* Mg2MnI6 (P-31m): PBEsol+SOC magnetic moment 0.6 μB/atom
* EuHBr (P4/nmm, tetragonal): TASK magnetic moment 2.3 μB/atom
* Mn-Pt-Cu-Al compound MnPtCuAl (F-43m, cubic), (110) face, d_slab = 6.4 Å: vdW-DF-cx magnetic moment 1.0 μB/atom
* NbMnRuIr (F-43m): DFT (r2SCAN) magnetic moment 1.2 μB/atom
* Fe2Co3Ge (P-3m1), (10-10) surface, 6.9 Å film: DFT (r2SCAN) magnetic moment 1.8 μB/atom
* UPt (R-3m): hybrid DFT (HSE06) magnetic moment 0.7 μB/atom; vs experimental value: UPt (phase not stated): saturation moment per atom = 0.25 μB
* Co-Au-Sn compound Co3AuSn2 (P-3m1, trigonal), (10-10) face, d_slab = 7.5 Å: DFT (r2SCAN) magnetic moment 0.9 μB/atom
* Ta-Nb-Co compound Ta2NbCo9 (R-3m, rhombohedral), (0001) face, d_slab = 12.3 Å: DFT (r2SCAN) magnetic moment 0.5 μB/atom
* Mn-Pd compound MnPd4 (I4/m, tetragonal), (110) face, d_slab = 12.9 Å: N12 (remark: not the ground state) magnetic moment 1.0 μB/atom
* Rh-Ni-Cu-Zn compound RhNiCuZn (F-43m, cubic), (110) face, d_slab = 4.1 Å: vdW-DF-cx (remark: doubtful: the smearing may have much effect on the result) magnetic moment 0.2 μB/atom
* Pu2RuOsB8 (Amm2): hybrid DFT (HSE06) (remark: not the ground state) magnetic moment 0.8 μB/atom
* Rh-Co-Ni-Ag compound Rh2CoNi5Ag4 (P1, triclinic): HSE12s magnetic moment 0.7 μB/atom
* KMnSb (potassium manganese antimonide) (P4/nmm, tetragonal), (100) face, d_slab = 9.1 Å: DFT-PBEsol (remark: not the ground state) magnetic moment 1.3 μB/atom
* Ti-Ag-Al compound TiAg2Al, thin film exposing the (110) face, slab thickness of about 8 Å: rMS-RPBEl magnetic moment 0.4 μB/atom
* Fe4B3 (C2/c), (001) surface, 11.1 Å film: DFT (r2SCAN) magnetic moment 1.2 μB/atom
* KIrF6 (potassium iridium fluoride) (R-3m, rhombohedral), (11-20) face, d_slab = 7.6 Å: HISS magnetic moment 0.2 μB/atom
* U2AsN2 (P-3m1, trigonal), (11-20) face, d_slab = 5.7 Å: DFT-PBEsol magnetic moment 0.5 μB/atom
* Fe-Co-Ni compound FeCo2Ni (R3m, rhombohedral): hybrid DFT (HSE06) magnetic moment 1.9 μB/atom
* Y-Fe-Ga compound Y2FeGa6 (Fm-3m, cubic): DFT (r2SCAN) magnetic moment 0.2 μB/atom
* Heusler DyPd2In: DFT (r2SCAN) magnetic moment 1.2 μB/atom
* UO2Cl, 2D form: DFT-PBEsol magnetic moment 0.2 μB/atom
* RhNi4Cu4 (I4/mmm), (001) surface, 3.5 Å film: WC magnetic moment 0.4 μB/atom
* GdCuGa3 (I4mm): hybrid DFT (HSE06) magnetic moment 1.4 μB/atom
* Ti-Fe-Ir compound Ti2FeIr (Fm-3m, cubic), (110) face, d_slab = 6.4 Å: r2SCAN+SOC (remark: doubtful) magnetic moment 0.1 μB/atom
* Co-Pd compound CoPd5 (Cmmm, orthorhombic): DFT-PBEsol magnetic moment 0.6 μB/atom
* RhCoNiAl3 (P3m1), (11-20) surface, 4.1 Å film: optB88-vdW magnetic moment 0.0 μB/atom
* Cs4RuO4 (cesium ruthenium oxide) (I4/m, tetragonal), (001) face, d_slab = 11.8 Å: DFT-PBEsol (remark: not the ground state) magnetic moment 0.2 μB/atom
* Mn-Ir compound Mn3Ir (Pm-3m, cubic), (111) face, d_slab = 8.2 Å: PBEsol+SOC (remark: doubtful: the cells may be in different spin or electronic states, so their differences needn't come from the stated change) magnetic moment 0.1 μB/atom
* Co-Pd-Ni compound Co2Pd2Ni5, thin film exposing the (100) face, ≈10-Å-thick layer with the outermost Co substituted by Mn, indices in the ordered crystal's lattice basis: hybrid DFT (HSE06) magnetic moment 1.3 μB/atom
* BaSrLa2CoTe2O12 (R3, rhombohedral): OFR2 magnetic moment 0.2 μB/atom
* FePt2Ni (I-4m2), (100) surface, 7.4 Å film: DFT (r2SCAN) magnetic moment 1.2 μB/atom
* Co-Fe-Al compound Co2FeAl (I4/mmm, tetragonal): vdW-DF-cx magnetic moment 1.2 μB/atom; vs experimental value: Co2FeAl (Fm-3m): saturation moment per atom = 1.32 μB (low temperature compared to Tc, SQUID magnetometry)